Simulation summary

LAK on r2SCAN geometries run on amorphous InGaZnO4 quenched at 270 K/ps, O atom (neighbours Ga at 1.83 Å (which has 4 O), Ga at 1.87 Å (4 O), In at 2.16 Å (5 O); 2.41 Å from the defect) at an O vacancy (charge +2; the missing O was bonded to 3 In and 1 Ga; nearest metals In at 2.2 Å, In at 2.3 Å, Ga at 2.3 Å, In at 2.7 Å and In at 3.4 Å) (remark: such values missed their lab check; a learned potential made the glass; the structure isn't a minimum in HSE06) finished: oxygen-17 quadrupolar coupling C_Q = 5.30 MHz, electric-field-gradient (EFG) asymmetry η = 0.14